Crystal	System	Functional	Maximum Cl-Si bond length within the adsorbate [Å]	Intramolecular Si–H bond length of the adsorbed species [Å]
SiHCl3 on Si-terminated Mo3Si(110) with 5.9 I atoms per nm² preadsorbed	periodic surface cell of 1.35 square nanometres	rev-vdW-DF2	2.05	1.48